Simulation summary

monoclinic Zn3CoTe5 in Pm, #6 was studied in r²SCAN+rVV10 (remark: the magnetic order is undecided), where its magnetization M equals 0.01 μB per atom.

Within r2SCAN, monoclinic Be2InSi2N5 in C2, #5 is found to have a density ρ of 4.51 g/cm³, an energy relative to competing phases of 113 meV atom⁻¹ and an E_coh per atom of 5.35 eV/atom.

monoclinic In3Te4Br in Cc, #9 was studied in HSE06, where its computed band-gap energy equals 1.63 eV.

Within PBEsol, tetragonal HfCoPd2 in P4/mmm, #123 is found to have an incompressibility of 203 GPa.

monoclinic Cr2GeTe3 in P21/m, #11 was studied in r²SCAN+rVV10, where its formation energy from the elements equals -0.35 eV/atom.

Within r2SCAN, triclinic LuOsPd in P1, #1 is found to have a formation energy from the elements of -0.59 eV/atom.

rhombohedral Mn4GaGe3 in R3, #146 was studied in r2SCAN, where its G-modulus equals 46 GPa and its elastic modulus equals 116 GPa.

Within r2SCAN, rhombohedral MgInO2 in R-3m, #166 is found to have a volume of 13.5 Å³/atom.